Simulation summary

r2SCAN+rVV10 run on orthorhombic RuBiLaO₅ (Pbcn, no. 60) finished: volume = 13.0 Å³/atom